V3InN (space group Cmcm, no. 63) by PBEsol -> N(E) within ~0.2 eV of EF 0.891 states/eV per atom